| Formula | Space group | System | Method | Remark | Result |
|---|---|---|---|---|---|
| Lu20Pa3HfZrAl15C32 | Cm | (001) surface | r2SCAN | on the HfAl7 side of (001), C next to Hf, H to C | DFT-r2SCAN energy of side-by-side CH4 dissociation products -0.49 eV |
| LiMg3Cu4Sb4 | P-43m | - | r2SCAN | - | net magnetization 0.0 μB/atom |